| compound | space group | case | theory | surface energy γ [J/m^2] |
|---|---|---|---|---|
| ordered W0.5Mo0.5Si2 | Cmmm | (100)-oriented surface, thickness t = 11.2 Å | LDA | 2.58 |